Simulation summary

An O atom (bonded to 2 In and 2 Ga; 2.81 Å from the defect) at an O vacancy (charge 0; the missing O was bonded to 3 In and 1 Ga; nearest metals In at 1.7 Å, Ga at 1.8 Å, In at 2.4 Å, In at 2.6 Å and Zn at 3.3 Å) in low-density amorphous structure of InGaZnO4 at 5.53 grams per cubic centimetre was studied in LAK on r²SCAN geometries (remark: such values missed their lab check; a learned potential made the glass), where its NQCC C_Q for ¹⁷O equals 3.06 MHz.